Calculated properties

We ran r2SCAN+rVV10 on TlRhTeBr2 (C2/m) and found that its calculated density is 7.22 g/cc and its cohesive energy E_c is 3.41 eV/atom.
We ran HSE06 on KI2 (I4/mmm) and found that its theoretical bandgap is 1.99 eV.
When Cs2Co3F12 (C2/m) is calculated with r2SCAN+U (remark: the magnetic order is undecided), the maximum local magnetic moment is 3.03 Bohr magnetons, the μ_0M_s is 0.04 T and the ferromagnetic stabilization energy relative to the lowest competing magnetic order is -5 meV per magnetic atom.
When LiInSnO4 (Imma) is calculated with HSE06, the theoretical minimum direct band gap is 3.88 eV.
When KNi4Se3 (P4/mmm) is calculated with r2SCAN+rVV10, the calculated density is 6.11 g/cc, the energy above the convex hull of competing phases is 89 meV/atom, the cohesive energy E_c is 4.00 eV/atom and the density of states at the Fermi level is 0.80 per eV per atom.
When Fe9NbO16 (Pc) is calculated with r2SCAN+U, the maximum local magnetic moment is 3.96 Bohr magnetons, the μ_0M_s is 0.00 T and the ferromagnetic stabilization energy relative to the lowest competing magnetic order is -144 meV per magnetic atom.
We ran PBE on Na2TiTeO6 (R3) and found that its calculated density is 4.07 g/cc, its energy above the convex hull of competing phases is -31 meV/atom and its cohesive energy E_c is 4.79 eV/atom.
When Rb2HfI6 (P-3m1) is calculated with r2SCAN+rVV10, the calculated density is 4.93 g/cc, the energy above the convex hull of competing phases is 28 meV/atom and the cohesive energy E_c is 3.26 eV/atom.
When beryllium carbonate (Ama2) is calculated with r2SCAN, the high-frequency dielectric constant ε_∞ (r2SCAN) is 2.36.
When seifertite (silicon(IV) oxide) is calculated with r2SCAN0, the theoretical bandgap is 9.70 eV. Measurements on SiO2 (phase not stated) find a band gap of 9.0 eV (300 K).
We ran PBE on argentic oxide (I4_1/amd) and found that its formation energy from the elements is 0.04 eV/atom. Measurements on Ag2O2 (P21/c) find a formation enthalpy of -5.8 kcal/mol (298 K).
When Ca2MnP2 (Ibam) is calculated with PBE, the net magnetic moment μ is 0.00 μ_B/atom.